The initial uptake of RuO4 after the inhibitor pyrrole (100 Pa; a layer with a one-molecule gap in each cell wherever it stays) on clean TiN(100) slab versus an a-Si3N4 slab with mixed termination (4.3 NH2 + 4.3 NH per nm²) (10 Pa precursor partial pressure) was studied in transition-state theory on rev-vdW-DF2//r2SCAN+rVV10 (no better than guessing on published processes) (remark: this method missed its lab check on sticking probabilities; first steps on ideal surfaces, not a film's selectivity; one patch of a glass that a learned potential made; the limits are for a further step that takes 1 s or no time; the slab has a lower form; this approach missed its lab check on selectivity; uptake on Si3N4 is rough; uptake on TiN(100) may be too high), where its lower bound on log₁₀(r_TiN(100)/r_Si3N4) at 350 °C equals 7.8 and its log10 of the TiN(100)/Si3N4 uptake rate ratio, upper limit, at 350 °C equals 10.1.